Computed values

* ScPd2Hg (space group Fm-3m): r2SCAN meta-GGA discrepancy between the Pd d states below E_F and those of Cu 0.18 eV